DFT results

1. Mg₂ZnO₃ in P3̄m1, no. 164, neutral Mg-on-Zn antisite defect (Mg_Zn), under +1.2% of biaxial strain in the (0001) plane ({111} on the underlying cubic axes), 24-atom cell, from the pure elements: DFT (LDA) defect formation energy -3.00 eV
2. ordered MgGa₀.₅Al₁.₅O₄ in P1, no. 1, neutral vacant O site (Va_O) (site 7 of 8), 28-atom cell, from the pure elements: DFT (r2SCAN) defect formation energy 4.53 eV
3. ordered Ga₀.₆Al₀.₄As₀.₄Sb₀.₆ in Cm, no. 8, neutral Sb-on-Al antisite defect (Sb_Al) (next to 4 Sb), 30-atom cell, from the pure elements: DFT (PBE) (remark: doubtful: it includes the strain energy of another functional's geometry) defect formation energy 2.22 eV
4. ordered W₀.₅Mo₀.₅B₂ in R3m, no. 160, neutral W-on-Mo antisite defect (W_Mo), 24-atom cell, from the pure elements: PW91 (remark: doubtful: it includes the strain energy of another functional's geometry) defect formation energy 0.33 eV
5. GeSi5N8 in Pm, neutral Ge-on-Si antisite (site 4 of 5), 28-atom cell, from the pure elements: PBE+D3(BJ) (remark: doubtful: it includes the strain energy of another functional's geometry) defect formation energy 2.58 eV
6. Mg₃Zn₄O₇ in R3m, no. 160, neutral vacant Mg site (Va_Mg) (site 1 of 3), 42-atom cell, from the pure elements: vdW-DF-cx (remark: doubtful: it includes the strain energy of another functional's geometry) defect formation energy 8.78 eV
7. NiS in P3̄m1, no. 164, neutral vacant Ni site (Va_Ni), 36-atom cell, Ni-rich: DFT (PBE) defect formation energy 0.01 eV
8. Pb2ZrTiO6 in Pm, neutral O vacancy (next to 1 Zr), 30-atom cell, from the pure elements: DFT (PBEsol) defect formation energy 5.02 eV
9. tetragonal PbTiO3 in P4mm, neutral O vacancy (next to 1 Ti), 30-atom cell, from the pure elements: DFT (PBE) (remark: doubtful: it includes the strain energy of another functional's geometry) defect formation energy 4.91 eV
10. GaAl₂N₃ in P3m1, no. 156, neutral vacant N site (Va_N) (next to 1 Al and 3 Ga), 24-atom cell, from the pure elements: PET-OMat-S (machine-learned potential) defect formation energy 2.94 eV
11. ZnGe₂SiTe₂ in R3m, no. 160, neutral Te-on-Zn antisite defect (Te_Zn), 24-atom cell, from the pure elements: PBE+D3(BJ) defect formation energy 1.13 eV
12. ordered W₀.₇₅Mo₀.₂₅S₁.₂₅Se₀.₇₅ in Pm, no. 6, neutral S-on-Se antisite defect (S_Se) (next to 3 W), 24-atom cell, from the pure elements: rev-vdW-DF2 defect formation energy -0.62 eV
13. TaWN2 in Pmm2, neutral Ta vacancy, 32-atom cell, from the pure elements: DFT (r2SCAN) defect formation energy -0.37 eV
14. rock-salt RbI in Fm-3m, neutral Cu interstitial, 32-atom cell, I-rich: MACE-MPA-0 (machine-learned potential) defect formation energy 2.00 eV
15. ordered GaP₀.₅As₀.₅ in Cm, no. 8, neutral vacant As site (Va_As) (site 2 of 2), 32-atom cell, from the pure elements: DFT (r2SCAN) defect formation energy 3.85 eV
16. hP12-WB₂, neutral vacant B site (Va_B) (site 1 of 3), 48-atom cell, B-rich: DFT (r2SCAN) defect formation energy 2.58 eV
17. ordered Ge₀.₁₂₅Si₀.₈₇₅ in R3, no. 146, neutral vacant Si site (Va_Si) (site 1 of 3), 32-atom cell, Ge-rich: DFT (LDA) (remark: doubtful: it includes the strain energy of another functional's geometry) defect formation energy 2.06 eV
18. Ni, neutral single vacancy (Va_Ni), 27-atom cell, from the pure elements: SevenNet-0 (machine-learned potential) defect formation energy 1.36 eV; vs measured: Ni (fcc, Fm-3m): vacancy formation energy 1.78 eV
19. MgAl3 in Cmmm, neutral Al vacancy (next to 10 Al and 2 Mg), 32-atom cell, Al-rich: PET-MAD-S 1.6 (machine-learned potential) defect formation energy 0.70 eV
20. ordered Hg₂Sn₀.₅Ge₀.₅Se₄ in C2, no. 5, neutral vacant Hg site (Va_Hg) (site 3 of 3), 28-atom cell, from the pure elements: PET-OMat-S (machine-learned potential) defect formation energy 1.33 eV
21. Cu2CdSiSe4 in I-4, neutral Cd vacancy, 32-atom cell, from the pure elements: DFT (PBEsol) defect formation energy 1.51 eV
22. In4GaSb5 in I-4, neutral In vacancy, 30-atom cell, from the pure elements: PET-OMat-S (machine-learned potential) defect formation energy 2.09 eV
23. Hg₆SSe₂Te₃ in P3m1, no. 156, neutral vacant Se site (Va_Se) (site 1 of 2), 36-atom cell, from the pure elements: DFT (PBEsol) defect formation energy 1.64 eV
24. epsilon-Ag₃Sn in Pmmn, no. 59, neutral Ag-on-Sn antisite defect (Ag_Sn), 32-atom cell, Ag-rich: DFT (PBE) (remark: doubtful) defect formation energy -0.01 eV
25. TiSnS₄ in P3̄m1, no. 164, neutral vacant S site (Va_S) (next to 3 Ti), 24-atom cell, from the pure elements: DFT (PBEsol) (remark: doubtful: it includes the strain energy of another functional's geometry) defect formation energy 2.53 eV
26. Co₂NiSi₆ in P3̄m1, no. 164, neutral Co-on-Si antisite defect (Co_Si) (next to 4 Co), 36-atom cell, from the pure elements: SevenNet-0 (machine-learned potential) defect formation energy -0.49 eV
27. Na₆S₂O₈FCl in Fm3̄m, no. 225, neutral Na self-interstitial (Naᵢ), 36-atom cell, from the pure elements: PET-OMat-S (machine-learned potential) defect formation energy 0.52 eV
28. MgCoO2 in Pc, neutral Mg interstitial, 32-atom cell, from the pure elements: DFT (PBEsol) defect formation energy -1.62 eV
29. C₅Si in P3m1, no. 156, neutral C self-interstitial (Cᵢ), under +0.75% of biaxial strain in the (0001) plane ({111} on the underlying cubic axes), 54-atom cell, Si-rich: PET-OMat-S (machine-learned potential) defect formation energy 4.51 eV
30. CSi₃ in P4̄m2, no. 115, neutral vacant Si site (Va_Si) (next to 4 Si), 32-atom cell, Si-rich: PET-MAD-S 1.6 (machine-learned potential) defect formation energy -1.06 eV
31. MoSi4C5 in R3m, neutral C-on-Si antisite (site 4 of 4), 40-atom cell, from the pure elements: DFT (PBEsol) defect formation energy 3.54 eV
32. Sc₃InGa₂N₆ in P3m1, no. 156, neutral vacant Ga site (Va_Ga) (site 1 of 2), 48-atom cell, from the pure elements: r2SCAN+rVV10 (remark: doubtful: the cell isn't fully relaxed) defect formation energy 6.03 eV